formula  symmetry  case  method  remark  result
Hf₂Nb₃WN₆  P3m1  -  PET-MAD-S 1.6 (machine-learned potential)  -  bulk modulus K 261 GPa
Mg₃ZnS₄  Pm-3m  In dopant on a Mg site, 16.7% In  DFT-PBE  -  calculated E_LUMO − E_HOMO 0.000 eV
MgZn₇O₈  Amm2  Ag dopant on a Zn site (site 3 of 4), 1 in 14  DFT-PBEsol  -  substitution energy 3.92 eV
CdZn₄S₅  R3m  -  DFT-PBE  doubtful: it includes the strain energy of another functional's geometry  formation energy per atom -0.70 eV atom⁻¹
MgO  Fm-3m  neutral O monovacancy, 54-atom cell, Mg-rich  PET-OMat-S (machine-learned potential)  -  E_form 1.60 eV
cubic Ti₂C  -  neutral H in an interstitial position, 24-atom cell, C-rich  DFT-PBEsol  -  E_form -1.15 eV
TaNb₂N₅  Cmc2₁  -  MACE-MPA-0 (machine-learned potential)  -  atomic volume 13.1 Å3/atom
GeCrTe₃  R-3  free-standing 2D crystal, 2 layers  hybrid DFT (HSE06)  -  conduction band minimum below the vacuum level 4.41 eV